DFT results

| compound | system | theory | remark | log₁₀ of the rate coefficient in cm³ molecule⁻¹ s⁻¹ at 100 °C in the high-pressure limit | log₁₀ of the rate coefficient in cm³ molecule⁻¹ s⁻¹ at 200 °C in the high-pressure limit | log₁₀ of the rate coefficient in cm³ molecule⁻¹ s⁻¹ at 300 °C in the high-pressure limit | log₁₀ of the rate coefficient in cm³ molecule⁻¹ s⁻¹ at 400 °C in the high-pressure limit |
|---|---|---|---|---|---|---|---|
| gas-phase ligand exchange Rh(C2H4)2(acac) + AlH3 → RhH(C2H4)2 + AlH2(acac) | acac: acetylacetonate | transition-state theory with Eckart tunneling on r2SCAN-D4//ωB97X-D3(BJ) | not checked against measurements; in ωB97M-V at 300 °C it's limited by collisions, so only an upper bound; overstated, as the saddle lies below the reactants | -9.4 | -9.3 | -9.3 | -9.2 |
| gas-phase reaction Si(CH3)3(OCH3) + Si(OH)(NH2)3 → Si(CH3)3(OSi(NH2)3) + CH3OH | second reactant: a molecular model of a silanol on nitride; surface modeled: silicon nitride | transition-state theory with Eckart tunneling on PBE0-D3(BJ)//ωB97X-D3(BJ) | not checked against measurements | -31.4 | -28.4 | -26.3 | -24.9 |
| the gas-phase silylation InF3 + Si2H6 → In(SiH3)F2 + SiH3F | - | transition-state theory with Eckart tunneling on PBE0-D3(BJ)//ωB97X-D3(BJ) | not checked against measurements | -15.6 | -15.4 | -15.2 | -15.0 |
| gas-phase abstraction MoH2Cp2 + CH3 → MoHCp2 + CH4 | - | transition-state theory with Eckart tunneling on r2SCAN-D4//ωB97X-D3(BJ) | not checked against measurements | -12.5 | -12.4 | -12.3 | -12.2 |
| ligand redistribution AlF3(g) + SiH2Cl2(g) → AlClF2(g) + SiH2ClF(g) | - | transition-state theory with Eckart tunneling on ωB97M-V//ωB97X-D3(BJ) | not checked against measurements; overstated, as the saddle lies below the reactants | -12.1 | -12.5 | -12.8 | -12.9 |
| the gas-phase reaction MoO2Br2 + Si(CH3)(OSiH3)3 → MoO2(CH3)Br + SiBr(OSiH3)3 | second reactant: a molecular model of a methyl; surface modeled: a low-k organosilicate | transition-state theory with Eckart tunneling on PW6B95-D3(BJ)//ωB97X-D3(BJ) (ωB97X-V for some structures) | not checked against measurements; another of the model's groups binds in the highest saddle, which may lie too low | -40.1 | -35.2 | -31.9 | -29.6 |
| gas-phase reaction Ti(N(CH3)2)4 + cyclo[CH2SiH2CH2SiH2] → Ti(CH2SiH2CH2SiH2N(CH3)2)(N(CH3)2)3 | second reactant: a molecular model of a carbosilane ring of two Si; surface modeled: a low-k organosilicate | transition-state theory with Eckart tunneling on PBE0-D3(BJ)//ωB97X-D3(BJ) | not checked against measurements; another of the model's groups binds in the highest saddle, which may lie too low | -27.0 | -24.9 | -23.5 | -22.4 |
| gas-phase addition reaction of MoO2I2 with SiH4 giving MoH(O)(SiH3O)I2 | - | transition-state theory with Eckart tunneling on ωB97M-V//ωB97X-D3(BJ) | not checked against measurements; may be far slower at low pressure | -25.6 | -23.0 | -21.3 | -20.1 |